Simulation summary

Calculations on Ce substituting for Bi in paraguanajuatite (bismuth(III) selenide) with r2SCAN+rVV10 yield a Bader charge of the Ce atom (defect charge +1) of 1.84 e.

With DFT-HSE06, we obtain for an O vacancy with added F near the interface of amorphous Al2O3 on amorphous In3GaZn2O8 (6.7 Å into the amorphous In3GaZn2O8 from interface 2) (remark: one site in one model; the defect moves or rebonds away from this site; a lower structure may be missing; includes a wider rearrangement of the stack; its depth differs with its charge; not checked against measurements) a binding energy (positive if bound) relative to interstitial F 5.9 Å into the amorphous In3GaZn2O8 (Fermi level at the VBM of amorphous In3GaZn2O8) of 0.42 eV, a binding energy (positive if bound) relative to interstitial F 5.9 Å into the amorphous In3GaZn2O8 (Fermi level at mid-gap of amorphous In3GaZn2O8) of 0.42 eV and a binding energy (positive if bound) relative to interstitial F 5.9 Å into the amorphous In3GaZn2O8 (Fermi level at the CBM of amorphous In3GaZn2O8) of 0.42 eV.

With r2SCAN with HSE06 band edges, we obtain for a gold atom occupying a calcium lattice site (AuCa) in alpha-CaF2 (remark: such peaks were too low in GaN; this method missed its lab check on levels) an emission peak if radiative (electron capture at charge 0) of 2.95 eV.

Calculations on CO2/GaN(10-10), clean surface (adsorbed as the whole molecule, 1.01 per square nanometre) with RPBE-D3//r2SCAN+rVV10 (remark: not checked against measurements) yield an adsorption energy (negative if bound) of -1.29 eV.